We ran EAM (force field) on intermetallic Ti2Au3 (No. 12) and found that its lowest q = 0 optical phonon frequency ν_opt (minus sign if imaginary) is 74.71 cm-1.
When GaCu2PSe4 (No. 121) is calculated with DFT (LDA), the lowest q = 0 optical phonon frequency ν_opt (minus sign if imaginary) is 56.42 cm-1.
When ZrTeHBr (No. 160) is calculated with DFT (LDA), the lowest q = 0 optical phonon frequency ν_opt (minus sign if imaginary) is 113.0 cm-1.
We ran PET-MAD-S 1.6+D3(BJ) (machine-learned potential) on KLi3TiS4 (P-43m) and found that its lowest q = 0 optical phonon frequency ν_opt (minus sign if imaginary) is 105.5 cm-1.